crystal & symmetry & case & theory & result \\
\hline
LaNbPO & P4/nmm & (100) surface, 10.0 Å film & PBEsol+DMFT & largest lasting moment of a d shell in the paramagnet 0.375 μB; largest instantaneous moment of a d shell 1.757 μB; mass enhancement of the quasiparticles 1.175 \\
Ta$_{2}$Nb$_{7}$ & C2/m, No. 12 & (010) surface, 4.6 Å thick layer & PBEsol+DMFT & largest lasting moment of a d shell in the paramagnet 0.143 μB; largest instantaneous moment of a d shell 1.761 μB; mass enhancement of the quasiparticles 1.098 \\
CoCu3 & C2/m & (010) surface, 4.9 Å film & PBEsol+DMFT & largest lasting moment of a d shell in the paramagnet 1.654 μB; largest instantaneous moment of a d shell 1.848 μB; mass enhancement of the quasiparticles 6.209 \\
Ca$_{3}$IrNi$_{6}$B$_{2}$ & C2/m, No. 12 & - & PBEsol+DMFT & largest lasting moment of a d shell in the paramagnet 0.056 μB; largest instantaneous moment of a d shell 0.994 μB \\
SrNi$_{4}$O$_{8}$ & R$\bar{3}$m, No. 166 & - & PBEsol+DMFT & largest lasting moment of a d shell in the paramagnet 1.680 μB; largest instantaneous moment of a d shell 1.774 μB \\
Pd$_{7}$Ni & Fm$\bar{3}$m, No. 225 & - & PBEsol+DMFT & largest lasting moment of a d shell in the paramagnet 0.891 μB; largest instantaneous moment of a d shell 1.035 μB \\
TaWV$_{2}$S$_{8}$ & P$\bar{6}$m2, No. 187 & - & PBEsol+DMFT & largest lasting moment of a d shell in the paramagnet 0.591 μB; largest instantaneous moment of a d shell 1.849 μB \\
Sr$_{3}$Ca$_{3}$V$_{4}$O$_{14}$ & Cmmm, No. 65 & - & PBEsol+DMFT & largest lasting moment of a d shell in the paramagnet 0.562 μB; largest instantaneous moment of a d shell 1.630 μB; mass enhancement of the quasiparticles 1.694 \\